Computed values

In2Sn5TiO2 (space group I4/mmm) was studied in DFT-PBEsol (remark: doubtful: the cell and its end members may not have kept one structure), where its energy of mixing from Ti3InO and Sn3InO in the Pm-3m structure equals 23.43 meV/atom.

Within DFT-PBEsol, In2SnTi5O2 (space group I4/mmm) (remark: doubtful: the cell and its end members may not have kept one structure) is found to have an energy of mixing from Ti3InO and Sn3InO in the Pm-3m structure of 5.189 meV/atom.